ZnO, Mo_Zn defect, +3 charge state, S = 1/2, symmetry close to Cs by r2SCAN on HSE06 geometries → spin population summed over all Mo atoms 0.78 electrons, spin population summed over all O atoms 0.18 electrons, spin population summed over all Zn atoms 0.04 electrons